Relaxed structures from a DFT study of Zn on Ga's site next to interstitial Be in GaN (P63mc)

They can include metastable forms, forms that only their symmetry keeps from distorting, and reference structures, such as a clean host or a free molecule. Many lattices were held, and may come from another functional. Learned potentials proposed many of the starting structures, and made any amorphous part.

A supercell with the defect (1 Be, 35 Ga, 36 N and 1 Zn atoms, charge +1), relaxed in r2SCAN:
73
Lattice="-7.9599 2.7574 5.1846 7.9599 -2.7574 5.1846 4.7759 8.2721 5.1846" pbc="T T T"
N 0.022 1.749 1.943
Ga -1.607 0.906 2.602
Ga 1.62 0.858 2.597
N 6.374 -1.836 4.547
N 1.599 0.903 4.545
N 4.755 0.911 4.543
N -3.166 3.686 4.529
N 3.154 3.68 4.524
N -1.587 0.921 4.55
N -0.004 3.648 4.593
Ga 6.346 1.818 5.111
Ga 4.777 -0.93 5.179
Ga -3.171 1.847 5.182
Ga 0.01 1.8 5.217
Ga 3.174 1.843 5.182
Ga -1.597 4.599 5.217
Ga 1.586 4.593 5.205
Ga 4.757 4.603 5.177
Ga 3.213 7.367 5.218
Be 7.873 2.8 6.993
N 4.801 -0.881 7.133
N -3.196 1.814 7.137
N 3.215 1.855 7.134
N 6.517 1.862 7.106
N 8.01 4.444 7.106
N -4.8 4.609 7.129
N 1.554 4.599 7.144
N 4.652 4.658 7.092
N 6.387 7.298 7.137
N 0.025 1.833 7.152
N -1.617 4.581 7.165
N -0.007 7.368 7.168
N 3.17 7.368 7.151
Ga -1.571 0.949 7.785
Ga 1.625 0.917 7.778
Ga 4.82 0.963 7.763
Ga -3.212 3.666 7.773
Ga -0.015 3.671 7.769
Ga 3.152 3.695 7.772
Ga -4.817 6.442 7.776
Ga -1.617 6.438 7.764
Ga 1.586 6.436 7.766
Ga 4.753 6.441 7.78
Ga 7.962 6.363 7.765
Ga 0.026 9.215 7.774
Ga 7.952 0.715 7.882
Ga 9.719 3.778 7.882
Zn 6.133 3.808 7.952
N 1.607 0.912 9.728
N -0.001 3.662 9.72
N 3.183 3.679 9.739
N -1.603 6.435 9.723
N 1.603 6.434 9.718
N 4.779 6.432 9.733
N 7.972 6.406 9.713
N -3.175 9.203 9.728
N 0.014 9.205 9.729
N 9.574 3.686 9.779
N 6.359 3.68 9.869
Ga 1.594 4.589 10.306
Ga 0.005 7.372 10.295
Ga 0.013 1.825 10.357
Ga 3.191 1.836 10.357
Ga 4.763 4.607 10.409
Ga 7.954 4.591 10.404
Ga 6.381 7.334 10.36
Ga 3.193 7.353 10.358
Ga -1.584 10.106 10.371
N 1.423 4.687 12.316
N 3.254 7.389 12.312
N 6.4 7.357 12.312
N 4.721 4.614 12.353
Ga 4.823 6.453 12.973

A supercell with the defect (1 Be, 35 Ga, 36 N and 1 Zn atoms, charge +1), relaxed in HSE06:
73
Lattice="-7.9599 2.7574 5.1846 7.9599 -2.7574 5.1846 4.7759 8.2721 5.1846" pbc="T T T"
N 0.021 1.754 1.946
Ga -1.606 0.906 2.602
Ga 1.618 0.859 2.597
N 6.374 -1.835 4.548
N 1.599 0.903 4.547
N 4.757 0.911 4.544
N -3.166 3.686 4.531
N 3.154 3.68 4.526
N -1.588 0.92 4.551
N -0.004 3.648 4.592
Ga 6.348 1.819 5.107
Ga 4.777 -0.929 5.178
Ga -3.172 1.846 5.182
Ga 0.01 1.801 5.216
Ga 3.174 1.842 5.182
Ga -1.597 4.6 5.217
Ga 1.586 4.593 5.204
Ga 4.757 4.605 5.179
Ga 3.212 7.368 5.218
Be 7.878 2.797 6.983
N 4.8 -0.883 7.134
N -3.195 1.814 7.138
N 3.214 1.855 7.135
N 6.521 1.859 7.104
N 8.015 4.444 7.104
N -4.8 4.608 7.13
N 1.554 4.599 7.143
N 4.649 4.661 7.093
N 6.386 7.299 7.138
N 0.023 1.832 7.152
N -1.616 4.581 7.166
N -0.006 7.368 7.169
N 3.17 7.37 7.151
Ga -1.571 0.947 7.784
Ga 1.623 0.917 7.778
Ga 4.816 0.959 7.764
Ga -3.21 3.666 7.773
Ga -0.015 3.67 7.767
Ga 3.152 3.695 7.77
Ga -4.811 6.439 7.779
Ga -1.616 6.438 7.762
Ga 1.587 6.436 7.764
Ga 4.752 6.441 7.779
Ga 7.962 6.368 7.766
Ga 0.024 9.214 7.774
Ga 7.953 0.719 7.882
Zn 6.14 3.805 7.948
Ga 9.716 3.777 7.882
N 1.606 0.913 9.729
N 0 3.662 9.718
N 3.181 3.679 9.74
N -1.603 6.436 9.723
N 1.603 6.434 9.717
N 4.778 6.432 9.735
N 7.972 6.406 9.714
N -3.175 9.204 9.73
N 0.013 9.204 9.73
N 9.574 3.686 9.779
N 6.357 3.681 9.876
Ga 1.593 4.59 10.301
Ga 0.006 7.371 10.291
Ga 0.013 1.825 10.358
Ga 3.19 1.836 10.357
Ga 4.762 4.607 10.409
Ga 7.953 4.591 10.404
Ga 6.38 7.334 10.361
Ga 3.193 7.353 10.36
Ga -1.585 10.106 10.371
N 1.423 4.688 12.315
N 3.251 7.387 12.316
N 6.398 7.356 12.314
N 4.722 4.614 12.354
Ga 4.821 6.452 12.974

A supercell with the defect (1 Be, 35 Ga, 36 N and 1 Zn atoms, charge +1), relaxed in PBEsol:
73
Lattice="-7.9599 2.7574 5.1846 7.9599 -2.7574 5.1846 4.7759 8.2721 5.1846" pbc="T T T"
N 0.021 1.75 1.944
Ga -1.607 0.906 2.603
Ga 1.619 0.859 2.598
N 6.374 -1.836 4.547
N 1.599 0.903 4.546
N 4.755 0.911 4.543
N -3.167 3.686 4.53
N 3.155 3.68 4.526
N -1.588 0.921 4.551
N -0.004 3.648 4.594
Ga 6.347 1.817 5.11
Ga 4.776 -0.929 5.179
Ga -3.172 1.846 5.183
Ga 0.01 1.8 5.217
Ga 3.173 1.842 5.183
Ga -1.598 4.599 5.216
Ga 1.587 4.592 5.205
Ga 4.758 4.603 5.179
Ga 3.213 7.367 5.219
Be 7.873 2.799 6.978
N 4.8 -0.883 7.133
N -3.196 1.816 7.137
N 3.213 1.855 7.134
N 6.511 1.857 7.106
N 8.01 4.453 7.107
N -4.8 4.609 7.129
N 1.555 4.599 7.143
N 4.657 4.656 7.094
N 6.386 7.3 7.137
N 0.024 1.832 7.152
N -1.616 4.582 7.164
N -0.006 7.368 7.167
N 3.171 7.368 7.151
Ga -1.571 0.949 7.785
Ga 1.624 0.917 7.779
Ga 4.817 0.961 7.764
Ga -3.211 3.667 7.774
Ga -0.014 3.671 7.768
Ga 3.154 3.695 7.772
Ga -4.815 6.442 7.777
Ga -1.616 6.438 7.763
Ga 1.587 6.436 7.765
Ga 4.755 6.44 7.781
Ga 7.962 6.367 7.766
Ga 0.025 9.214 7.774
Ga 7.951 0.716 7.883
Zn 6.141 3.804 7.95
Ga 9.717 3.78 7.883
N 1.606 0.912 9.729
N 0 3.662 9.718
N 3.182 3.679 9.739
N -1.602 6.436 9.724
N 1.604 6.434 9.717
N 4.779 6.432 9.734
N 7.972 6.407 9.714
N -3.175 9.203 9.729
N 0.013 9.205 9.729
N 9.573 3.686 9.78
N 6.359 3.68 9.866
Ga 1.593 4.589 10.304
Ga 0.006 7.372 10.294
Ga 0.012 1.824 10.358
Ga 3.19 1.836 10.358
Ga 4.763 4.607 10.408
Ga 7.953 4.591 10.403
Ga 6.38 7.334 10.361
Ga 3.193 7.353 10.36
Ga -1.585 10.106 10.372
N 1.426 4.686 12.315
N 3.254 7.389 12.313
N 6.399 7.357 12.313
N 4.722 4.614 12.352
Ga 4.822 6.452 12.974

A supercell with the defect (1 Be, 35 Ga, 36 N and 1 Zn atoms, charge +1), relaxed in RPBE:
73
Lattice="-7.9599 2.7574 5.1846 7.9599 -2.7574 5.1846 4.7759 8.2721 5.1846" pbc="T T T"
N 0.023 1.746 1.941
Ga -1.608 0.907 2.603
Ga 1.621 0.856 2.598
N 6.373 -1.836 4.547
N 1.599 0.902 4.545
N 4.754 0.911 4.544
N -3.166 3.686 4.529
N 3.153 3.68 4.523
N -1.588 0.922 4.551
N -0.004 3.648 4.596
Ga 6.346 1.818 5.111
Ga 4.776 -0.929 5.179
Ga -3.171 1.847 5.183
Ga 0.01 1.799 5.218
Ga 3.173 1.844 5.182
Ga -1.597 4.597 5.217
Ga 1.587 4.592 5.205
Ga 4.757 4.603 5.174
Ga 3.214 7.368 5.22
Be 7.876 2.797 6.98
N 4.801 -0.879 7.133
N -3.198 1.815 7.138
N 3.215 1.857 7.134
N 6.514 1.861 7.107
N 8.009 4.447 7.108
N -4.802 4.61 7.128
N 1.552 4.599 7.144
N 4.651 4.658 7.088
N 6.387 7.296 7.136
N 0.026 1.832 7.153
N -1.618 4.581 7.167
N -0.007 7.369 7.17
N 3.169 7.369 7.153
Ga 1.626 0.917 7.778
Ga -1.572 0.951 7.785
Ga 4.821 0.965 7.762
Ga -3.214 3.667 7.774
Ga -0.016 3.671 7.769
Ga 3.151 3.696 7.773
Ga -4.821 6.443 7.774
Ga -1.619 6.439 7.762
Ga 1.586 6.436 7.766
Ga 4.754 6.441 7.78
Ga 7.962 6.36 7.764
Ga 0.028 9.216 7.775
Ga 7.952 0.712 7.884
Ga 9.722 3.78 7.885
Zn 6.137 3.806 7.95
N 1.607 0.912 9.728
N -0.001 3.661 9.72
N 3.183 3.679 9.74
N -1.604 6.436 9.723
N 1.604 6.434 9.718
N 4.78 6.432 9.733
N 7.973 6.405 9.713
N -3.175 9.204 9.728
N 0.014 9.206 9.73
N 9.574 3.686 9.782
N 6.36 3.679 9.871
Ga 1.594 4.589 10.306
Ga 0.004 7.372 10.294
Ga 0.013 1.824 10.356
Ga 3.191 1.835 10.357
Ga 4.763 4.607 10.409
Ga 7.955 4.591 10.404
Ga 6.382 7.333 10.36
Ga 3.192 7.353 10.358
Ga -1.585 10.106 10.371
N 1.425 4.686 12.317
N 3.256 7.391 12.31
N 6.402 7.357 12.311
N 4.719 4.615 12.354
Ga 4.824 6.454 12.973
